Calculated properties

We ran MACE-MPA-0 (machine-learned potential) on Zn2Cd2S3Se [Cmm2] and found that its lowest optical-branch frequency at the BZ center (negative for an imaginary mode) is 50.01 cm⁻¹.